[PBE] BCr2O5 (space group C2/c, monoclinic): density = 4.44 g/cm^3, E_hull (compound itself excluded from the hull) = 12 meV per atom, atomization energy per atom = 5.82 eV atom⁻¹, DOS at the Fermi level = 0.38 per eV per atom
[r2SCAN+rVV10] BiCaRb (space group P4/nmm, tetragonal): density = 4.40 g/cm^3, E_hull (compound itself excluded from the hull) = -92 meV per atom, atomization energy per atom = 2.75 eV atom⁻¹
[r2SCAN+rVV10] BaP4SeSi3 (space group I212121, orthorhombic): density = 3.59 g/cm^3, E_hull (compound itself excluded from the hull) = 164 meV per atom, atomization energy per atom = 4.24 eV atom⁻¹
[r²SCAN] AsHPaTi (space group P4/nmm, tetragonal): density = 9.21 g/cm^3, E_hull (compound itself excluded from the hull) = 41 meV per atom, atomization energy per atom = 4.83 eV atom⁻¹, DOS at the Fermi level = 0.64 per eV per atom